Simulation summary

AuSnBi (space group F-43m); HSE06; mean Fermi velocity 7.972 10⁵ m/s
Zr3Mg (space group I4/mmm, #139), +0.75% biaxial strain in the (001) plane; LDA; mean Fermi velocity 2.464 10⁵ m/s
Ti3Ge (space group Pm-3m, #221); WC (remark: doubtful); mean Fermi velocity 2.140 10⁵ m/s
RhCu3 (space group Pmm2); optB88-vdW (remark: doubtful); mean Fermi velocity 3.632 10⁵ m/s
GaNi2La (space group R-3m, #166), on the lattice of LaNi2Si; r2SCAN; mean Fermi velocity 4.334 10⁵ m/s; Drude plasma energy (mean over directions) 5.134 eV; Drude plasma energy (in the basal plane) 5.629 eV; Drude plasma energy (along c) 3.964 eV; resistivity times mean free path, ρλ (mean over directions) 9.804 10⁻¹⁶ Ω m²; resistivity times mean free path, ρλ (in the basal plane) 8.323 10⁻¹⁶ Ω m²
SnAuSb (space group F-43m, #216); HSE06; mean Fermi velocity 6.930 10⁵ m/s
ZnAu2Pt (space group P4/mmm, #123), on the lattice of NiAu2Zn; r2SCAN (remark: doubtful); mean Fermi velocity 7.392 10⁵ m/s
RhPtScMg (space group F-43m, #216); HISS; mean Fermi velocity 4.361 10⁵ m/s; shear modulus (Hill average) 49.77 GPa; Young's modulus (Hill average) 134.2 GPa; elastic constant C11 180.0 GPa; elastic constant C12 131.2 GPa; elastic constant C44 79.95 GPa
InZnAuHf (space group F-43m, #216); r2SCAN+rVV10 (remark: doubtful); mean Fermi velocity 4.995 10⁵ m/s
ordered Hf0.5Ti0.5Ru (space group Fm-3m, #225), +2.4% biaxial strain in the (001) plane, other dimensions held; r2SCAN (remark: doubtful); mean Fermi velocity 4.671 10⁵ m/s
Cd3Pt (space group P4/mmm, #123); TPSS (remark: doubtful); mean Fermi velocity 8.507 10⁵ m/s
delafossite CoPtO2, +1.5% biaxial strain in the (10-10) plane; PBEsol; mean Fermi velocity 5.284 10⁵ m/s; energy relative to the unstrained cell 7.580 meV/atom; mean in-plane stress, positive in tension 7.744 GPa
SnAgPd2 (space group P4/mmm, #123); HSE06 (remark: doubtful); mean Fermi velocity 9.311 10⁵ m/s
Ni2AuIn (space group P4/mmm), on the lattice of Pd2AuIn; AM05 (remark: doubtful); mean Fermi velocity 2.440 10⁵ m/s
Al3Mg (space group Pm-3m, #221), on the lattice of MgGa3; AM05 (remark: doubtful); mean Fermi velocity 12.73 10⁵ m/s
CaGe (space group Cmcm); r2SCAN+SOC (remark: doubtful); mean Fermi velocity 3.949 10⁵ m/s
InPdTiMg (space group P4mm, #99); LAK (remark: doubtful); mean Fermi velocity 3.247 10⁵ m/s
ordered Ba0.75Ca0.25 (space group P-6m2, #187); LDA (remark: doubtful); mean Fermi velocity 2.095 10⁵ m/s
AuInPd2 (space group P4/mmm); N12 (remark: doubtful); mean Fermi velocity 7.967 10⁵ m/s
AlAgSr2 (space group P4/mmm, #123); SG4; mean Fermi velocity 3.963 10⁵ m/s
NbMo3 (space group P4/mmm); rSCAN (remark: doubtful); mean Fermi velocity 7.000 10⁵ m/s
ZnMoNb2 (space group P4/mmm, #123), -2.25% uniaxial strain along [110], other dimensions held; PBEsol (remark: doubtful); mean Fermi velocity 4.264 10⁵ m/s
SnAg (space group P4/nmm, #129); HSE06 (remark: doubtful); mean Fermi velocity 10.16 10⁵ m/s
NbRhAl2 (space group P4/mmm); PBEsol (remark: doubtful); mean Fermi velocity 4.851 10⁵ m/s
Al (space group I4/mmm); LDA (remark: doubtful); mean Fermi velocity 14.76 10⁵ m/s
AuCaB (space group P-6m2, #187); r2SCAN (remark: doubtful); mean Fermi velocity 5.875 10⁵ m/s; resistivity times mean free path, ρλ (along c) 19.26 10⁻¹⁶ Ω m²
AuTi3 (space group I4/mmm, #139), on the lattice of Ti3Cu; LDA (remark: doubtful); mean Fermi velocity 1.905 10⁵ m/s
Sn2AuAg (space group P4/mmm, #123); SCAN+rVV10 (remark: doubtful); mean Fermi velocity 8.703 10⁵ m/s
ordered Sr0.5Ca0.5Ag (space group P4/mmm, #123); PBEsol (remark: doubtful: the k-mesh, or the interpolation on it, may be too coarse); mean Fermi velocity 5.135 10⁵ m/s
Sn2AsTe (space group R-3m, #166); optB86b-vdW (remark: doubtful); mean Fermi velocity 6.762 10⁵ m/s
Al3Ge (space group Pm-3m); LDA (remark: doubtful); mean Fermi velocity 10.11 10⁵ m/s
NiZnMg2 (space group P4/mmm, #123); HISS (remark: doubtful); mean Fermi velocity 10.56 10⁵ m/s